Computed values

At the HSE06 level, Ag2GeSTe2 (Cmc21) (+0.8% uniaxial strain along [100]) shows a computed minimum direct energy gap of 0.880 eV and a median optical transition energy of 3.728 eV. According to HSE06, SrCaSc4O8 (Amm2) has a computed minimum direct energy gap of 4.599 eV.